Task: estimate the DFT (PBEsol) result for the (001) surface of HfTiO4 (space group P21) (10.1 Å film).
Answer: E_vac − E_CBM 1.8 eV

Q: What does revPBE give for a (110)-oriented surface of YScN2 (space group No. 123) (14.2 Å film)?
A: The valence band maximum below the vacuum level is 3.1 eV.

Task: estimate the HSE06 hybrid DFT result for TiBr3 (space group R-3).
Answer: largest on-site spin moment 0.858 μ_B

Task: estimate the r2SCAN+D3(BJ) result for a 2D sheet of black As (2 layers).
Answer: valence band maximum below the vacuum level 4.6 eV